First-principles data

When the (110) surface of Sr2PdSn6 (Cmce) is calculated with DFT-PBEsol (remark: perhaps lowered by a distortion), the surface energy is 0.73 J/m2.
We ran DFT-r2SCAN on a (001)-oriented surface of Mg₂HgZnS₄ (I-42m) and found that its surface energy is 0.66 J/m2.
When a (11-21)-oriented surface of Gd₃Pt₅ (P-62m) is calculated with r²SCAN+rVV10, the surface energy is 1.55 J/m2.
When a (101)-oriented surface of LiSc₄Pt₃ (I4/mmm) is calculated with DFT-r2SCAN, the surface energy is 1.34 J/m2.
When a (511)-oriented surface of rock-salt scandium nitride is calculated with r²SCAN+rVV10 (remark: may be polar), the surface energy is 3.09 J/m2.
We ran DFT-r2SCAN on the (11-20) surface of La3Ga4 (R-3) and found that its surface energy is 0.84 J/m2.
When the (112) surface of In4PbBi3 (I4/mcm) is calculated with r²SCAN+rVV10 (remark: perhaps lowered by a distortion), the surface energy is 0.49 J/m2.
We ran r²SCAN+rVV10 on the (110) surface of Sc2RhGa (Fm-3m) and found that its surface energy is 1.52 J/m2.
When a (10-12)-oriented surface of YHf₂N₃ (P-3m1) is calculated with DFT-PBEsol, the surface energy is 1.56 J/m2.
When the (10-10) surface of HfZr3 (P63/mmc) is calculated with DFT-r2SCAN, the surface energy is 1.83 J/m2.
We ran r²SCAN+rVV10 on a (211)-oriented surface of In₃₂AsP₃₁ (P-43m) and found that its surface energy is 1.07 J/m2.
When a (11-20)-oriented surface of HfMoP (P-62m) is calculated with DFT-r2SCAN, the surface energy is 2.62 J/m2.
When a (0001)-oriented surface of PdPtTe₃ (R-3m) is calculated with r²SCAN+rVV10, the surface energy is 0.27 J/m2.
We ran DFT-PBEsol on a (100)-oriented surface of cubic Laves phase NdIr₂ and found that its surface energy is 2.09 J/m2.
We ran r²SCAN+rVV10 on a (230)-oriented surface of ordered CdSe₀.₂₅S₀.₇₅ (Pmn2₁) and found that its surface energy is 0.51 J/m2.
We ran DFT-r2SCAN on a (001)-oriented surface of TiBe₈Sn₇As₁₂P₄ (P1) (remark: may be polar) and found that its surface energy is 0.93 J/m2.